{"compound": "MgYCuAsP", "space_group": "P3m1", "system": "1 + 1 superlattice", "method": "MS-B86bl", "me* [m₀]": 0.50}
{"compound": "rhombohedral AlScCu₂O₄", "space_group": "R-3m, rhombohedral", "system": "1:1 superlattice", "method": "PBEsol", "me* [m₀]": 0.60}
{"compound": "monoclinic Cu₂SiS₃", "method": "r2SCAN", "me* [m₀]": 0.27}
{"compound": "monoclinic Zn₂C₃", "space_group": "C2/m, monoclinic", "method": "r2SCAN", "remark": "doubtful", "me* [m₀]": 0.81}
{"compound": "orthorhombic Sn₂Fe₂NbTaLi₂", "space_group": "Pmn2₁, orthorhombic", "system": "2:2 superlattice", "method": "LDA", "remark": "doubtful", "me* [m₀]": 0.48}
{"compound": "Ba2Mg2BiSbH2", "space_group": "P21/m", "system": "2 + 2 superlattice", "method": "PBEsol", "remark": "doubtful", "me* [m₀]": 0.31}
{"compound": "tetragonal CuLiSrO₂", "space_group": "P-4m2, tetragonal", "system": "2:2 superlattice", "method": "rSCAN", "me* [m₀]": 0.52}
{"compound": "post-perovskite MgGeO₃", "space_group": "Cmcm, orthorhombic", "method": "mBJ", "me* [m₀]": 0.37}
{"compound": "Sr3MgSe4", "space_group": "P4/mmm", "method": "GLLB-SC", "me* [m₀]": 0.26}
{"compound": "orthorhombic PdNiTl₂Cs₂Se₄", "space_group": "Pmm2, orthorhombic", "system": "1:1 superlattice", "method": "r2SCAN", "me* [m₀]": 0.63}
{"compound": "trigonal AgCuY₂O₄", "space_group": "P-3m1, trigonal", "system": "2:2 superlattice", "method": "PBEsol", "me* [m₀]": 1.03}
{"compound": "chalcopyrite ZnSiAs2", "space_group": "I-42d", "method": "PBEsol", "remark": "doubtful", "me* [m₀]": 0.34}
{"compound": "orthorhombic MgGeSbAs", "space_group": "I2₁2₁2₁, orthorhombic", "system": "1:1 superlattice", "method": "SG4", "remark": "doubtful: the gap is so narrow that the bands may be inverted", "me* [m₀]": 0.04}
{"compound": "rhombohedral SrAsH", "space_group": "R3m, rhombohedral", "method": "GLLB-SC", "me* [m₀]": 0.41}
{"compound": "monoclinic Cd₄Mg₂S₄TeSe", "space_group": "Cm, monoclinic", "method": "r2SCAN", "me* [m₀]": 0.18}
{"compound": "rhombohedral ZrRb₂I₃Br₃", "space_group": "R3m, rhombohedral", "system": "1:1 superlattice", "method": "LDA", "remark": "doubtful", "me* [m₀]": 0.82}